r²SCAN run on interstitial N at the Σ11 (113)[1-10] symmetric tilt grain boundary in L12 Al3Sc, one solute per 1.11 nm² of boundary area (remark: not checked against measurements) finished: Rice-Wang change in the work of separation per solute atom (negative if embrittling) (solute left where the cleavage finds it) = 0.01 eV, change in the work of separation per area (solute left where the cleavage finds it) = 0.00 J/m², free-surface segregation energy from an interstitial site in bulk Al3Sc (negative if bound) (solute left where the cleavage finds it) = -0.68 eV
a collision-limit estimate on CCSD(T)//PBE0-D3(BJ) run on gas-phase reaction GeCl3(NiPr2) → GeCl3 + NiPr2 (remark: not checked against measurements) finished: log10 of an upper bound on the high-pressure rate constant in s⁻¹ (200 °C) = -13.8, log10 of an upper bound on the high-pressure rate constant in s⁻¹ (300 °C) = -7.9, log10 of an upper bound on the high-pressure rate constant in s⁻¹ (400 °C) = -3.7
scalar-relativistic PBE0 run on Cr + Tl system (two neutral atoms in free space), lowest-energy electronic solution found, head-on encounter, energy as ECM (remark: not checked against measurements; lacks spin-orbit coupling, which matters here) finished: distance of closest approach (at 1 eV) = 2.174 Å, distance of closest approach (at 3 eV) = 1.992 Å, distance of closest approach (at 10 eV) = 1.727 Å, distance of closest approach (at 30 eV) = 1.455 Å, distance of closest approach (at 100 eV) = 1.147 Å
ωB97X-D3(BJ) run on gas-phase silylation Mo((CH3)3CN)2(N(CH3)2)2 + SiH4 → Mo((CH3)3CN)2(N(CH3)2)(SiH3) + HN(CH3)2 finished: reaction entropy at 298 K and 1 bar = 29.7 J/(mol K), zero-point contribution to the reaction enthalpy = 13.1 kJ/mol